Simulation summary

Task: estimate the DFT (PBEsol) result for cesium lanthanum lutetium sulfide (Cs3La2LuS6) (C2/m).
Answer: harmonic mean of the directional hole effective masses 0.683 m₀, arithmetic mean of the Voigt and Reuss shear moduli 23.37 GPa, VRH-averaged elastic modulus E 59.19 GPa, maximum zone-centre vibrational frequency of the computational cell 252.2 cm⁻¹, ΔH_mix relative to CsLuS2 (R-3m) and CsLaS2 (R-3m) 10.76 meV atom⁻¹ and Poisson's ratio (Voigt–Reuss–Hill average) 0.266

Q: What does DFT (PBEsol) give for As incorporated on the Te sublattice in cinnabar mercury(II) telluride (substitution level 1/12) (remark: doubtful: it includes the strain energy of another functional's geometry)?
A: The ΔE_sub is 0.2 eV.

Task: estimate the DFT (r2SCAN) result for a neutral N-site vacancy in hafnium zirconium nitride (HfZrN2) (I41/amd) (32-atom host supercell).
Answer: near-Fermi-level density of states (DOS, window half-width ≈ 0.4 eV) 0.311 states/eV per atom

Q: What does optB88-vdW give for the (100) surface of Ti2CN (Pmmn) (4.5 Å film)?
A: The near-Fermi-level density of states (DOS, window half-width ≈ 0.2 eV) is 0.449 states/eV per atom.

Q: What does DFT (PBE) give for the (010) facet of Bi3SbSeTe5 (Cm) (film thickness 4.3 Å)?
A: The avg. NN distance rNN is 2.799 Å, the slab thickness d between the centres of the outermost atoms is 4.733 Å and the minimum interatomic distance is 2.575 Å.

Task: estimate the PET-MAD-S 1.6 (machine-learned potential) result for Sc2Al3InN6 (C2/m).
Answer: elastic Debye temperature θD 871.0 K

Q: What does SevenNet-0+D3(BJ) (machine-learned potential) give for P incorporated on the O sublattice (site 1 of 9) in lanthanum yttrium oxide (La5YO9) (Cm) (substitution level 1/18)?
A: The ΔE_sub is 5.6 eV.

Task: estimate the DFT (PBEsol) result for the (110) facet of Si3C2Ge (C2221) (film thickness 4.5 Å).
Answer: ionization energy 4.3 eV

Q: What does SevenNet-l3i5 (machine-learned potential) give for the (11-20) facet of lithium zinc silicide (Li2ZnSi3) (P3m1) (film thickness 4.1 Å)?
A: The surface formation energy is 0.6 J/m^2.

Q: What does DFT (PBE) give for the (11-20) facet of magnesium zinc oxide (MgZnO2) (R3m) (film thickness 9.8 Å)?
A: The surface formation energy is 1.1 J/m^2.

Q: What does DFT (PBEsol) give for the (010) facet of lead cadmium selenide (Pb3Cd2Se5) (C2/m) (film thickness 12.0 Å)?
A: The ionization energy is 4.6 eV.

Task: estimate the DFT (PBE) result for the (11-20) facet of hexagonal close-packed zirconium (film thickness 4.8 Å).
Answer: avg. NN distance rNN 3.023 Å, slab thickness d between the centres of the outermost atoms 3.011 Å and minimum interatomic distance 3.012 Å

Task: estimate the DFT (PBEsol) result for the (10-10) surface of Zr2InC MAX phase (P63/mmc) (14.4 Å film).
Answer: avg. NN distance rNN 2.464 Å, slab thickness d between the centres of the outermost atoms 13.16 Å and minimum interatomic distance 2.179 Å

Q: What does DFT (r2SCAN) give for ZrTi3O8 (Immm)?
A: The cell volume per atom is 11 Å^3/atom.

Task: estimate the DFT (PBEsol) result for N substituting for O in CeRuPO (P4/nmm) (25% N) (remark: doubtful).
Answer: net magnetic moment of the simulation cell (spin only) 1.317 μB

Task: estimate the DFT (PBE) result for In incorporated on the Sn sublattice in SnSi2Ge3 (I-4m2) (substitution level 1/5).
Answer: ΔE_sub 0.4 eV

Task: estimate the DFT (LDA) result for C incorporated on the N sublattice (next to 1 Si) in zinc silicon nitride (ZnSiN2) (R3m) (substitution level 1/14) (remark: doubtful: it includes the strain energy of another functional's geometry).
Answer: ΔE_sub 4.1 eV

Q: What does DFT (PBE) give for the (10-10) surface of Li2HfF6 (P-31m) (8.6 Å film) (remark: doubtful: it includes the strain energy of another functional's geometry)?
A: The surface formation energy is 0.3 J/m^2.

Task: estimate the DFT (LDA) result for a freestanding sheet of NiSO (R3m) (2-layer stack) (remark: doubtful).
Answer: electron work function 5.3 eV

Task: estimate the DFT (LDA) result for a neutral O vacancy in rutile VO2 (P42/mnm) (24-atom cell).
Answer: mean radial shift ⟨Δr⟩ of the defect's first neighbours (negative if inward) 0.323 Å and largest host-atom relaxation distance 0.368 Å

Q: What does DFT (LDA) give for a neutral Bi-site vacancy (site 1 of 2) in lead bismuth zirconium oxide (PbBi2ZrO6) (R3) (30-atom supercell, referenced to the pure elements)?
A: The defect formation energy is 3.5 eV.

Q: What does optB88-vdW give for a neutral S antisite on the Pb site (next to 6 S) in Pb3Sn3S5Se (Cm) (36-atom host supercell)?
A: The calculated electronic gap between occupied and empty levels is 0.000 eV.

Task: estimate the r2SCAN+rVV10 result for a (10-10)-oriented slab of chromium(II) telluride (CrTe) (ca. 10 Å thick, outermost tellurium exchanged for sulfur).
Answer: magnetic moment 2.0 Bohr magnetons per atom

Task: estimate the PET-OMat-S+D3(BJ) (machine-learned potential) result for a freestanding sheet of magnesium calcium chloride (Mg2CaCl6) (C2/m) (1-layer-thick film).
Answer: energy of cleavage 0.2 J/m^2